HSE06 predicts that Ga2O8SbTa (Cmmm) (at a pressure of 3 GPa) has a calculated band gap of 3.51 eV.
PBEsol gives Ni4Ta3 (I4/mmm) (under uniaxial strain of +2% in the [100] direction, other dimensions fixed) a density of states within about 0.2 eV of the Fermi level of 0.520 states/eV per atom, an energy relative to the unstrained cell of 4.861 meV/atom and a uniaxial stress, positive in tension of 5.775 GPa.
PET-OMat-S (machine-learned potential) predicts that NbRu2Ti3 (P4/mmm) (remark: without LO-TO splitting) has a highest zone-center phonon of 334 cm⁻¹.
r2SCAN predicts that BaO6Ru2Sr (P63/mmc) (at a pressure of 4 GPa) has a change in volume of -2.630 %.
PBEsol gives Y2TeS (P63/mmc) a formation energy of -1.84 eV per atom.
r2SCAN gives AgGdOSe (P4/nmm) a volume of 18.6 Å³ per atom.
r2SCAN+D3(BJ) predicts that Hf2S2Se4Sn (P3m1) (at a pressure of 1 GPa) has a volume of 23.7 Å³ per atom.
r2SCAN gives CaPb2S3 (I4/mmm) a volume of 25.6 Å³ per atom.
PBEsol predicts that Cu6F8Sr (R-3) has a volume of 12.3 Å³ per atom.
r2SCAN predicts that HfO5PbSi (C2/c) (at the lattice parameters of CaHfSiO5) has a hole mass (harmonic mean over directions) of 1.071 m_e.
PBEsol predicts that Y2Pt4ZnPb3 (P-4m2) has a volume of 21.2 Å³ per atom.
PBEsol gives HfCrRuAl (F-43m) (+1.6% biaxial strain in the (111) plane) a volume of 15.4 Å³ per atom.
PBEsol gives CoIr2Zr4 (R-3m) (biaxially strained by -1% in the (0001) plane) a volume of 18.6 Å³ per atom.
r2SCAN gives Cu2O5Sc2Se2Sr3 (I4/mmm) a hole mass (harmonic mean over directions) of 0.954 m_e.
r2SCAN predicts that TaNbS4 (P-3m1) (+2% biaxial strain in the (0001) plane) has a density of states within about 0.4 eV of the Fermi level of 0.681 states/eV per atom.
r2SCAN predicts that O8Pb2Zr3 (C2/m) has an electron effective mass of 1.41 electron masses.
r2SCAN predicts that AgAu4Ba2Sb3 (P-4m2) has a formation energy of -0.66 eV per atom.
HSE06 gives Ag3Ta (P-6m2) a formation energy of 0.21 eV per atom.
PET-OMat-S (machine-learned potential) predicts that Cd2Mg5S7 (R3m) has an elastic constant C44 of 17.15 GPa, a Poisson's ratio (Hill average) of 0.345, a longitudinal speed of sound in a polycrystal of 5.279 km/s, a transverse speed of sound in a polycrystal of 2.566 km/s and an elastic Debye temperature of 297.7 K.
r2SCAN predicts that VPt5Ag2 (I4/mmm) has a calculated band gap of 0.00 eV.
HSE06+D3 predicts that C8H10INO (P-1) has a volume of 10.5 Å³ per atom.
When unstrained O3TiZn (R-3) is measured, the band gap is 3.06 eV. DD-RSH-CAM predicts that hexagonal O3TiZn (-0.5% strain applied along the [0001] axis) has a calculated band gap of 5.99 eV.
v2-sregTM gives ZrRh3B (Pm-3m) a calculated band gap of 0.00 eV.
PET-OMat-S (machine-learned potential) predicts that CuPbSc (P63mc) has an elastic constant C44 of 52.07 GPa, a Poisson's ratio (Hill average) of 0.252, a longitudinal speed of sound in a polycrystal of 3.979 km/s, a transverse speed of sound in a polycrystal of 2.292 km/s and an elastic Debye temperature of 277.6 K.